With DFT-r2SCAN, we obtain for MnFeGe (space group #189) an interband imaginary permittivity ε″ at 0.5 eV of 24, an interband imaginary permittivity ε″ at 0.75 eV of 26, an interband imaginary permittivity ε″ at 1 eV of 28, an interband imaginary permittivity ε″ at 1.25 eV of 34, an interband imaginary permittivity ε″ at 1.5 eV of 37 and an interband imaginary permittivity ε″ at 2 eV of 25.
With DFT-r2SCAN, we obtain for ZrTa2C3 (space group Immm) an interband imaginary permittivity ε″ at 0.5 eV of 48, an interband imaginary permittivity ε″ at 0.75 eV of 18, an interband imaginary permittivity ε″ at 1 eV of 11, an interband imaginary permittivity ε″ at 1.25 eV of 9.2, an interband imaginary permittivity ε″ at 1.5 eV of 8.3 and an interband imaginary permittivity ε″ at 2 eV of 5.4.
Calculations on KPaS2 (space group R-3m) with r²SCAN+rVV10 yield an interband imaginary permittivity ε″ at 0.5 eV of 10, an interband imaginary permittivity ε″ at 0.75 eV of 9.5, an interband imaginary permittivity ε″ at 1 eV of 8.8, an interband imaginary permittivity ε″ at 1.25 eV of 7.4, an interband imaginary permittivity ε″ at 1.5 eV of 5.5 and an interband imaginary permittivity ε″ at 2 eV of 5.0.
Calculations on Ba3Ag2Au (space group Cmmm) with DFT-r2SCAN yield an interband imaginary permittivity ε″ at 0.5 eV of 6.7, an interband imaginary permittivity ε″ at 0.75 eV of 2.5, an interband imaginary permittivity ε″ at 1 eV of 2.9, an interband imaginary permittivity ε″ at 1.25 eV of 5.0, an interband imaginary permittivity ε″ at 1.5 eV of 6.4 and an interband imaginary permittivity ε″ at 2 eV of 5.3.
Calculations on Sb3As2 (space group #166) with r²SCAN+rVV10 yield an interband imaginary permittivity ε″ at 3 eV of 2.8 and an interband imaginary permittivity ε″ at 5 eV of 0.93.
Calculations on Sc2RhIrGa4 (space group #38) with DFT-r2SCAN yield an interband imaginary permittivity ε″ at 0.5 eV of 51, an interband imaginary permittivity ε″ at 0.75 eV of 36, an interband imaginary permittivity ε″ at 1 eV of 28, an interband imaginary permittivity ε″ at 1.25 eV of 22, an interband imaginary permittivity ε″ at 1.5 eV of 18 and an interband imaginary permittivity ε″ at 2 eV of 15.
Calculations on ZrRh3Al2 (space group #123) with DFT-r2SCAN yield an interband imaginary permittivity ε″ at 0.5 eV of 22, an interband imaginary permittivity ε″ at 0.75 eV of 25, an interband imaginary permittivity ε″ at 1 eV of 23, an interband imaginary permittivity ε″ at 1.25 eV of 20, an interband imaginary permittivity ε″ at 1.5 eV of 22 and an interband imaginary permittivity ε″ at 2 eV of 21.
With DFT-r2SCAN, we obtain for NiZnGe (space group #139) an interband imaginary permittivity ε″ at 0.5 eV of 47, an interband imaginary permittivity ε″ at 0.75 eV of 25, an interband imaginary permittivity ε″ at 1 eV of 18, an interband imaginary permittivity ε″ at 1.25 eV of 16, an interband imaginary permittivity ε″ at 1.5 eV of 23 and an interband imaginary permittivity ε″ at 2 eV of 18.
With DFT-r2SCAN, we obtain for HfAg2 (space group #139) an interband imaginary permittivity ε″ at 0.5 eV of 15, an interband imaginary permittivity ε″ at 0.75 eV of 23, an interband imaginary permittivity ε″ at 1 eV of 28, an interband imaginary permittivity ε″ at 1.25 eV of 22, an interband imaginary permittivity ε″ at 1.5 eV of 20 and an interband imaginary permittivity ε″ at 2 eV of 23.
With DFT-r2SCAN, we obtain for Ca3SnN (space group Pm-3m) an interband imaginary permittivity ε″ at 0.5 eV of 12, an interband imaginary permittivity ε″ at 0.75 eV of 15, an interband imaginary permittivity ε″ at 1 eV of 11, an interband imaginary permittivity ε″ at 1.25 eV of 6.3, an interband imaginary permittivity ε″ at 1.5 eV of 4.0 and an interband imaginary permittivity ε″ at 2 eV of 1.0.
Calculations on Ti8Ga4C3N (space group P-3m1) with DFT-r2SCAN yield an interband imaginary permittivity ε″ at 3 eV of 14 and an interband imaginary permittivity ε″ at 5 eV of 12.
With DFT-r2SCAN, we obtain for Nb3S4 (space group #176) an interband imaginary permittivity ε″ at 3 eV of 9.1 and an interband imaginary permittivity ε″ at 5 eV of 9.5.
With DFT-r2SCAN, we obtain for HfCoAs2 (space group #129) an interband imaginary permittivity ε″ at 0.5 eV of 83, an interband imaginary permittivity ε″ at 0.75 eV of 51, an interband imaginary permittivity ε″ at 1 eV of 35, an interband imaginary permittivity ε″ at 1.25 eV of 32, an interband imaginary permittivity ε″ at 1.5 eV of 29 and an interband imaginary permittivity ε″ at 2 eV of 20.
Calculations on BaCa2IrO5 (space group #71) with DFT-r2SCAN yield an interband imaginary permittivity ε″ at 0.5 eV of 2.2, an interband imaginary permittivity ε″ at 0.75 eV of 0.88, an interband imaginary permittivity ε″ at 1 eV of 0.05, an interband imaginary permittivity ε″ at 1.25 eV of 0.00, an interband imaginary permittivity ε″ at 1.5 eV of 0.00 and an interband imaginary permittivity ε″ at 2 eV of 0.08.
Calculations on Mg8PtZn2 (space group #12) with DFT-r2SCAN yield an interband imaginary permittivity ε″ at 3 eV of 6.8 and an interband imaginary permittivity ε″ at 5 eV of 2.1.
Calculations on Ba3Ir4In4 (space group #217) with DFT-r2SCAN yield an interband imaginary permittivity ε″ at 3 eV of 9.9 and an interband imaginary permittivity ε″ at 5 eV of 5.5.
Calculations on Fe6Ge2B (space group #189) with DFT-r2SCAN yield an interband imaginary permittivity ε″ at 3 eV of 13 and an interband imaginary permittivity ε″ at 5 eV of 9.5.
Calculations on Sc6Rh5In (space group #71) with DFT-r2SCAN yield an interband imaginary permittivity ε″ at 3 eV of 8.3 and an interband imaginary permittivity ε″ at 5 eV of 11.
With DFT-r2SCAN, we obtain for Sr4SnRuO8 (space group #123) an interband imaginary permittivity ε″ at 0.5 eV of 0.01, an interband imaginary permittivity ε″ at 0.75 eV of 0.00, an interband imaginary permittivity ε″ at 1 eV of 0.00, an interband imaginary permittivity ε″ at 1.25 eV of 0.00, an interband imaginary permittivity ε″ at 1.5 eV of 0.01 and an interband imaginary permittivity ε″ at 2 eV of 0.11.
With DFT-r2SCAN, we obtain for CaLaNi4 (space group F-43m) an interband imaginary permittivity ε″ at 3 eV of 14 and an interband imaginary permittivity ε″ at 5 eV of 9.7.
Calculations on Sc6IrIn5 (space group Immm) with DFT-r2SCAN yield an interband imaginary permittivity ε″ at 3 eV of 14 and an interband imaginary permittivity ε″ at 5 eV of 11.
With DFT-r2SCAN, we obtain for Al2SbO6 (space group P42/mnm) an interband imaginary permittivity ε″ at 3 eV of 0.53 and an interband imaginary permittivity ε″ at 5 eV of 0.28.
Calculations on PtCu2AuZn4 (space group #25) with DFT-r2SCAN yield an interband imaginary permittivity ε″ at 0.5 eV of 87, an interband imaginary permittivity ε″ at 0.75 eV of 55, an interband imaginary permittivity ε″ at 1 eV of 34, an interband imaginary permittivity ε″ at 1.25 eV of 20, an interband imaginary permittivity ε″ at 1.5 eV of 11 and an interband imaginary permittivity ε″ at 2 eV of 7.2.
Calculations on La3ZnN (space group #62) with r²SCAN+rVV10 yield an interband imaginary permittivity ε″ at 0.5 eV of 49, an interband imaginary permittivity ε″ at 0.75 eV of 42, an interband imaginary permittivity ε″ at 1 eV of 34, an interband imaginary permittivity ε″ at 1.25 eV of 28, an interband imaginary permittivity ε″ at 1.5 eV of 21 and an interband imaginary permittivity ε″ at 2 eV of 19.
With DFT-r2SCAN, we obtain for SrLa3In4 (space group P4/mmm) an interband imaginary permittivity ε″ at 0.5 eV of 16, an interband imaginary permittivity ε″ at 0.75 eV of 27, an interband imaginary permittivity ε″ at 1 eV of 34, an interband imaginary permittivity ε″ at 1.25 eV of 35, an interband imaginary permittivity ε″ at 1.5 eV of 31 and an interband imaginary permittivity ε″ at 2 eV of 25.
With DFT-r2SCAN, we obtain for Hf3RuZn2 (space group #123) an interband imaginary permittivity ε″ at 0.5 eV of 44, an interband imaginary permittivity ε″ at 0.75 eV of 33, an interband imaginary permittivity ε″ at 1 eV of 27, an interband imaginary permittivity ε″ at 1.25 eV of 26, an interband imaginary permittivity ε″ at 1.5 eV of 31 and an interband imaginary permittivity ε″ at 2 eV of 30.
Calculations on Pd2TiSi (space group #63) with DFT-r2SCAN yield an interband imaginary permittivity ε″ at 0.5 eV of 34, an interband imaginary permittivity ε″ at 0.75 eV of 27, an interband imaginary permittivity ε″ at 1 eV of 31, an interband imaginary permittivity ε″ at 1.25 eV of 33, an interband imaginary permittivity ε″ at 1.5 eV of 33 and an interband imaginary permittivity ε″ at 2 eV of 25.
Calculations on Mg12InGa3 (space group P4/mmm) with DFT-r2SCAN yield an interband imaginary permittivity ε″ at 0.5 eV of 56, an interband imaginary permittivity ε″ at 0.75 eV of 31, an interband imaginary permittivity ε″ at 1 eV of 38, an interband imaginary permittivity ε″ at 1.25 eV of 49, an interband imaginary permittivity ε″ at 1.5 eV of 39 and an interband imaginary permittivity ε″ at 2 eV of 17.
With r²SCAN+rVV10, we obtain for Ta2PtS5 (space group #63) an interband imaginary permittivity ε″ at 0.5 eV of 3.1, an interband imaginary permittivity ε″ at 0.75 eV of 1.6, an interband imaginary permittivity ε″ at 1 eV of 3.2, an interband imaginary permittivity ε″ at 1.25 eV of 7.7, an interband imaginary permittivity ε″ at 1.5 eV of 9.9 and an interband imaginary permittivity ε″ at 2 eV of 6.4.
With DFT-r2SCAN, we obtain for Ba2ZnGa5 (space group Cmcm) an interband imaginary permittivity ε″ at 3 eV of 18 and an interband imaginary permittivity ε″ at 5 eV of 5.2.
Calculations on Tb2Au2Sn (space group #127) with DFT-r2SCAN yield an interband imaginary permittivity ε″ at 0.5 eV of 41, an interband imaginary permittivity ε″ at 0.75 eV of 50, an interband imaginary permittivity ε″ at 1 eV of 36, an interband imaginary permittivity ε″ at 1.25 eV of 29, an interband imaginary permittivity ε″ at 1.5 eV of 26 and an interband imaginary permittivity ε″ at 2 eV of 24.
With r²SCAN+rVV10, we obtain for RbMnSe2 (space group #119) an interband imaginary permittivity ε″ at 3 eV of 2.2 and an interband imaginary permittivity ε″ at 5 eV of 2.6.